When the (100) surface of MnPd4Cu4 [I4/mmm] (7.9 Å film) is calculated with DFT (r2SCAN) (remark: doubtful: it includes the strain energy of another functional's geometry), the surface energy is 1.89 J m-2.